Simulation summary

Task: estimate the HSE06 hybrid DFT result for CsNaLiF3 (I4mm) (remark: doubtful: it includes the strain energy of another functional's geometry).
Answer: formation energy referenced to the Immm phases of CsNa$_2$F$_3$ and CsLi$_2$F$_3$ 11.47 meV/atom